Computed values

| Compound | Symmetry | Case | Functional | Remark | Result | measured |
|---|---|---|---|---|---|---|
| CdHgS4Zn2 | P3m1 | at 8 GPa | GW (G0W0@PBE) | - | calculated minimum direct band gap 1.508 eV | - |
| H6Na3O7Ta | R3 | under biaxial strain of +0.8% in the (0001) plane | PBE | - | strain component in the direction normal to (0001) -0.365 % | - |
| B2Mn | P6/mmm | - | r2SCAN | not the ground state | net spin moment 1.0 μ_B/atom | saturation moment per atom 0.0633 μB (AlB2 type) |
| MnSe3Sn | R3 | uniaxially strained by -1% along [0001] | PBEsol | - | net spin moment 0.7 μ_B/atom | - |
| LaBiAl2O6 | P42/mcm | - | HSE06@PBE | - | calculated minimum direct band gap 4.395 eV | - |
| PbSiCTe | R3m | - | MS2 | - | calculated minimum direct band gap 0.581 eV | - |
| NbO6Pb2Sn | P4/mmm | at 2.5 GPa | r2SCAN | - | D(E) averaged from about 0.2 eV below to about 0.2 eV above E_F 0.339 states/eV per atom | - |
| KNaNb2O6 | R3m | +2.4% [0001]/[1-100] shear strain | PBE | doubtful | hole effective mass (harmonic mean over directions) 1.630 m_e | - |
| BaMg2Sb2 | P-3m1 | - | WC | - | calculated electronic band gap 0.8 eV | - |
| GeSiTi2 | Pmmm | +3% equibiaxial strain in (001), other strain components zero | LDA | doubtful | strain-induced change in total energy 27.94 meV per atom | - |
| CoF4Mg | Cmmm | - | PET-OMat-S (machine-learned potential) | - | cell volume per atom 12 A^3/atom | - |
| CoPtRu2Si8 | R3m | - | r2SCAN | doubtful: it includes the strain energy of another functional's geometry | ΔE_f -0.4 eV/atom | - |
| CrGeMnP | Cm | uniaxially strained by -3% along [100] | PBEsol | doubtful | cell volume per atom 12 A^3/atom | - |
| Sb7V3 | Im-3m | - | PBEsol | - | ΔE_f 0.0 eV/atom | - |
| CdMg4O5 | I4/mmm | - | PBEsol | - | theoretical density 4.653 g/cm³; mean NN distance 2.089 Å; lattice parameter a 3.084 Å; length of lattice vector c 21.73 Å; mean bond length between the Cd site and its 6 nearest neighbours 2.237 Å | - |
| Mn3Se2 | P4mm | +4.5% shear strain between [100] and [001] | WC | - | net spin moment 1.5 μ_B/atom | - |